DFT results

When MgPtSn₂ (Cmcm) is calculated with r2SCAN meta-GGA, the density is 8.86 g/cm³, the energy above competing phases is 138 meV/atom, the cohesive energy is 3.89 eV/atom and the states at Fermi level is 0.29 per eV per atom.
When Bi₂NbO₅ (P2/c) is calculated with r2SCAN+rVV10, the density is 8.07 g/cm³, the energy above competing phases is 36 meV/atom, the cohesive energy is 5.28 eV/atom and the states at Fermi level is 0.03 per eV per atom.
When MgHf₂Ta₂N₆H₂ (R-3m) is calculated with r2SCAN meta-GGA, the density is 10.29 g/cm³ and the cohesive energy is 6.22 eV/atom.
When TaMo₂C₂ (R-3m) is calculated with r2SCAN meta-GGA, the density is 11.03 g/cm³, the energy above competing phases is 66 meV/atom, the cohesive energy is 7.18 eV/atom and the states at Fermi level is 0.44 per eV per atom.
When Co2GaTaS6 (I-4m2) is calculated with r2SCAN+rVV10, the density is 5.46 g/cm³, the energy above competing phases is 53 meV/atom, the cohesive energy is 4.76 eV/atom and the states at Fermi level is 0.17 per eV per atom.
We ran r2SCAN+rVV10 on Y₂PtP₂S (R-3m) and found that its density is 6.71 g/cm³, its energy above competing phases is 233 meV/atom, its cohesive energy is 5.67 eV/atom and its states at Fermi level is 0.28 per eV per atom.
We ran r2SCAN meta-GGA on LiMgGaAlPbBi (P3m1) and found that its density is 5.49 g/cm³, its energy above competing phases is 312 meV/atom, its cohesive energy is 2.43 eV/atom and its states at Fermi level is 0.30 per eV per atom.
We ran r2SCAN+rVV10 on RuSnSi₂As₅ (P4mm) and found that its density is 5.85 g/cm³, its energy above competing phases is 318 meV/atom, its cohesive energy is 3.82 eV/atom and its states at Fermi level is 0.41 per eV per atom.